First-principles data

Compound & Symmetry & Functional & Cell length a [Å] & Length of lattice vector c [Å] & Calculated density [g/cc] & Mean nearest-neighbor separation [Å] & Minimum nearest-neighbour distance [Å] & measured \\
\hline
Ba1 Cl1 H1 & P4/nmm & DFT (PBE) & 4.419 & 7.279 & 4.059 & 2.868 & 2.674 & a = 4.408, c = 7.202 Å (PbFCl type), density = 4.15 g/cm³ (PbFCl type) \\